Computed values

DFT (r2SCAN) gives RbPdIrO6 (space group P312) a site moments (Ir) of 0.67 μB.

DFT (r2SCAN) gives Sc5Ir4Ga (space group P4/mmm) an absorption of a small sphere in water (400 to 700 nm) of 20 μm²/μm³ and an absorption of a small sphere in water (700 to 1350 nm) of 4.2 μm²/μm³.

DFT (r2SCAN) gives CeCu2Al5 (space group Immm) a states at the Fermi level of 0.32 per eV per atom.

DFT (r2SCAN) predicts that Cu5Ge2Se7 (space group C2) has a mean Bader basin volume (Cu) of 14.8 Å³, a mean Bader basin volume (Ge) of 16.8 Å³ and a mean Bader basin volume (Se) of 27.1 Å³.